DFT results

Crystal  Space group  Method  Formation energy [eV/atom]
Zn6B2C3O3  #25  MACE-MPA-0 (machine-learned potential)  -0.11
ScGe2SbTe5  #156  rev-vdW-DF2  -0.41